First-principles data

WC gives YScN2 (P4/mmm) (+5.4% shear strain between [001] and [110]) a lowest zone-center optical phonon frequency (negative if imaginary) of -183.5 cm^-1.

SevenNet-0 (machine-learned potential) gives HfSiC2 (No. 156) a lowest zone-center optical phonon frequency (negative if imaginary) of 49.55 cm^-1.